First-principles data

* bare (111) face of copper, reaction Ru(EtCp)2 → C14H17Ru* + H* (by C-H scission; Ru(EtCp)2 = bis(ethylcyclopentadienyl)ruthenium) at a full inhibitor layer of ethanol (bound by EtOH → C2H5O* + ½ H2; 4.7 per nm²), supercell area of 1.48 nm²: r2SCAN+rVV10 (remark: an unconfirmed saddle; the inhibitors move aside, over an unknown barrier) d(C–H) of the reacting pair at the TS 1.77 angstrom, d(H–Cu) of the reacting pair at the TS 1.76 angstrom, d(C–Cu) of the reacting pair at the TS 2.17 angstrom
* Ti(NMe2)4 adsorbed on Si(100)-(2×1), with one OH and one H on each dimer, and every OH on the same side of the row, intact molecule, surface coverage 0.85 nm^-2: HSE06-D3//r2SCAN+rVV10 (remark: not checked against measurements) binding energy to the surface (negative if bound) -0.97 eV
* B19 AuCd (space group Pmma): PBEsol + Boltzmann transport (remark: the same calculation in r2SCAN missed its lab check) a-axis phonon-limited resistivity at 673 K 12.1 μΩ·cm, phonon-limited electrical resistivity along b at 673 K 14.9 μΩ·cm, electrical resistivity due to phonon scattering at 673 K, current along c 14.7 μΩ·cm, phonon-limited electrical resistivity at 673 K, averaged over directions 13.8 μΩ·cm
* gas-phase dipolar dissociation e⁻ + Cr(CO)5 → Cr(CO)4⁻ + CO⁺ + e⁻: ωB97M-V//ωB97X-D3(BJ) (remark: not checked against measurements) thermodynamic threshold energy at 0 K 14.24 eV
* Ru/m-ZrO2(-111) (single adatom, clean surface), no chemical reaction with the support: r2SCAN+rVV10 (remark: this method missed its lab check; rests on an intact structure that is metastable against reacting with the surface) Eb = E_slab + E_atom − E_slab+atom 2.65 eV
* bare CoSi2(111) slab whose topmost trilayer is Si–Co–Si, C atom (in C6H18N3Sn; bonded to 3 H and N; one of 6 alike) of reacted Sn(NMe2)4 (split into C6H18N3Sn (on Co and Si) and C2H6N (on Si)), adsorbed at an areal density of 0.91/nm²: RPBE ΔSCF on r2SCAN+rVV10 geometries (remark: not checked against measurements; other products may be lower) work-function-corrected C 1s binding energy shift (adsorbate-free surface Φ added) from C bonded to 3 H and N in tetrakis(dimethylamido)tin(IV) vapour -0.27 eV
* ion-pair dissociation of gaseous SCl into S⁺ and Cl⁻ by electron impact: ωB97M-V//ωB97X-D3(BJ) (remark: not checked against measurements) thermodynamic threshold energy at 0 K 9.81 eV
* [VOF5]²⁻(aq), octahedral coordination, spin singlet: B3LYP-D4/C-PCM with no outer waters harmonic wavenumber of the highest-frequency mode 982 cm⁻¹
* the reaction CHNH2* → CHNH* + H* on Si-terminated ZrSi2(021) (axes c < a < b): rev-vdW-DF2 (remark: not checked against measurements) reaction energy relative to isolated adsorbed species, without coadsorbate interactions -0.26 eV
* bare (110) face of molybdenum, reaction C5H13O2Si* + H2O → C5H14O2Si + OH* at a full inhibitor layer of trimethoxy(propyl)silane (bound by Si(nPr)(OMe)3 → SiC5H13O2* + CH2O* + ½ H2; 2.0 per nm²), supercell area of 1.54 nm²: RPBE//r2SCAN+rVV10 (remark: r2SCAN+rVV10 missed its lab check on layers' densities and losses; the saddle may be that of another motion) activation energy Ea referenced to the adsorbed state 0.39 eV, transition-state energy referenced to the reactants at infinite separation 0.80 eV, highest energy barrier from a minimum lying on the path itself 1.59 eV
* perovskite-phase CaTiO3, (111) film at 0% biaxial strain, space group Pnma, pseudocubic axes a ≤ b ≤ c, single domain at 0 K and fixed strain: r2SCAN+rVV10 with PBEsol's Born charges and ε∞ (remark: this method missed its lab check; a very soft mode makes the permittivity uncertain normal to the film; functionals disagree over twofold along one direction; functionals disagree on whether it's polar; its symmetry isn't settled; r2SCAN+rVV10 overestimates undoped CaTiO3's permittivity) smallest eigenvalue of the static dielectric tensor 254, second-largest principal static dielectric constant 890, largest principal component of the total (electronic + ionic) static dielectric tensor 7030
* gas-phase dissociative ionization e⁻ + Al(vinyl)3 → Al(vinyl)2⁺ + C2H3 + 2 e⁻: CCSD(T)//ωB97X-D3(BJ) (remark: not checked against measurements) thermodynamic threshold energy at 0 K 10.27 eV
* carbon (space group Fd-3m), Ti on C's site at the intrinsic stacking fault on (111), charge state 0: r2SCAN (VASP) (remark: not checked against measurements) segregation energy at the site closest to the fault plane (negative = bound) -0.689 eV, change in fault energy per 1% of sites, estimated for a dilute random solid solution -24.6 mJ/m²
* dissociation of adsorbed W(CH2)(CH3) into adsorbed W(CH3) and CH2 on the Si-terminated (112) surface of tetragonal WSi2: RPBE//rev-vdW-DF2 activation energy from the adsorbed reactant 1.11 eV
* Al2Ti intermetallic (space group Cmmm), Al-Ti divacancy, in the setting with a < b: r2SCAN meta-GGA (remark: not checked against measurements; a lower path may exist; uses lower magnetic states in which it wasn't relaxed) migration volume along a 0.0 Å^3, Vineyard attempt frequency along a 31 THz, modulus of the transition state's imaginary vibrational frequency for the jump along the a axis 3.1 THz
* a-InGaZnO4 (low density, 5.24 g/cc), O atom (of a hydroxyl; neighbours Ga at 1.86 Å (which has 4 O), Zn at 1.92 Å (4 O); H at 0.982 Å; 0.98 Å from the defect) at interstitial H (charge +1; as a hydroxyl; nearest metals Ga at 2.4 Å, Zn at 2.4 Å, In at 3.1 Å, Ga at 3.3 Å and Ga at 3.3 Å): HSE06 on r2SCAN geometries (remark: such values missed their lab check; a learned potential made the glass) ¹⁷O C_Q 6.84 MHz, quadrupole asymmetry parameter η 0.75
* α-quartz SiO2(0001) with a geminal silanol density of 9.7 × 10^14 OH/cm², etch step (*O)2Si(OH)2 + COF2(g) → (*O)2SiF(OH) + COF(OH)(g) (COF2 replacing OH), cell area 1.44 nm²: transition-state theory on rev-vdW-DF2//r2SCAN+rVV10 (remark: r2SCAN+rVV10 missed its lab check on barriers) log10 of the rate in s⁻¹ at which a free site reacts over the barrier with the gas at 1 Torr, 25 °C -12.8, log10 of the rate in s⁻¹ at which a free site reacts over the barrier with the gas at 1 Torr, 250 °C -7.3, log10 of the rate in s⁻¹ at which a free site reacts over the barrier with the gas at 1 Torr, 600 °C -4.2, log10 of the first-order rate constant in s⁻¹ for reaction of the adsorbed reactant at 25 °C -5.4, log10 of the first-order rate constant in s⁻¹ for reaction of the adsorbed reactant at 250 °C 1.3
* amorphous 3:1:2 indium-gallium-zinc oxide, O atom (bonded to 1 In and 2 Zn; 1.86 Å from the defect) at interstitial H (charge -1; as a hydroxyl; nearest metals Zn at 2.4 Å, Zn at 2.4 Å, Zn at 2.6 Å, In at 2.6 Å and In at 2.7 Å): r2SCAN meta-GGA (remark: not checked against measurements; a learned potential made the glass; it may ionize in a larger cell; metals trap two of the electrons, and in HSE06 such forms are almost never as stable as charge +1; without the cell's charged background, about 0.2 eV higher per unit of positive charge; with the core hole its sign may differ) initial-state O 1s binding energy relative to the average for oxygen in the defect-free film -0.29 eV, initial-state O 1s core-level binding energy shift relative to the same atom in the defect-free structure 0.05 eV
* β-molybdenum disilicide, Br substituting for Si: r2SCAN meta-GGA (remark: this charge state isn't settled; may be far off, from a poor partition) Bader charge of the Br atom in charge state +1 -0.53 e, Bader charge of the Br atom in charge state -1 -0.58 e, Bader charge of the Br atom in charge state -3 -0.61 e
* gas-phase dissociation AlH2(SiMe3) → AlH(SiMe3) + H: PBE0-D3(BJ)//ωB97X-D3(BJ) (remark: not checked against measurements) BDE(0 K) 3.26 eV
* adsorbed CCO on Ru(10-11): rev-vdW-DF2 closest C(ads)–Ru(surf) contact 2.16 angstrom, C-C bond length of the adsorbed species 1.34 angstrom, intra-adsorbate C–O bond length 1.16 angstrom
* oxidation of the In–P bond in the InP cluster model InCl2(H2O)-PH2 by Br2 in aqueous solution, with 3 extra water molecules treated explicitly, 1 mol L⁻¹ etchant, oxidation via a multistep mechanism: ωB97M-V/SMD//B3LYP-D4 (remark: this method missed its lab check; the change with temperature is unreliable; rough, as its top isn't a saddle; the metal has fewer neighbors than in many solids, so may react far more easily than its film; the metal may hold too few waters; ωB97M-V's barriers on metals are below measured ones) ΔG‡ at 80 °C (maximum rise in G from the reactants or any prior minimum) 35.4 kJ/mol, log10(k_Eyring/s⁻¹) per bond at 80 °C with 1 mol/L etchant 7.6
* amorphous HfF4, reaction Hf(C2H5)3* + F* → Hf vacancy + HfF(C2H5)3(g) at a top Hf atom (originally bonded to 6 F), 1.39 nm² cell: RPBE//r2SCAN+rVV10 (remark: not checked against measurements; one site of one small amorphous model) desorption energy of the volatile etch product -0.54 eV
* dissociative electron attachment to gas-phase SnH2(NH2)2 yielding SnH(NH2)2⁻ + H: B2GP-PLYP-D3(BJ)//ωB97X-D3(BJ) (remark: not checked against measurements) thermodynamic threshold energy at 0 K 1.11 eV